Formula & Space group & Case & Functional & Remark & Formation enthalpy [eV atom⁻¹] \\
\hline
Sn2TiSiO8 & Immm & - & MS2 & doubtful: it includes the strain energy of another functional's geometry & -2.38 \\
Pd$_{3}$Pt$_{2}$NiSi$_{3}$ & Pm, No. 6 & - & DFT (r2SCAN) & - & -0.68 \\
ZrSnS$_{2}$Se$_{2}$ & Pm, No. 6 & 2D sheet, 1 layer & PBE+D3(BJ) & - & -0.82 \\
trigonal Cd3SSeTe & No. 156 & - & DFT (PBEsol) & - & -0.48 \\
MoReS2Se2 & Cm & - & PBE+D3(BJ) & - & -0.55 \\
TiSn$_{2}$O$_{6}$ & C2, No. 5 & - & MACE-MPA-0 (machine-learned potential) & - & -2.17 \\
GeSiO4 & Pmn21 & - & PBE+D3(BJ) & doubtful: it includes the strain energy of another functional's geometry & -2.04 \\
Cd$_{4}$HgTe$_{2}$Se$_{3}$ & Cm, No. 8 & - & rSCAN & doubtful: it includes the strain energy of another functional's geometry & -0.56 \\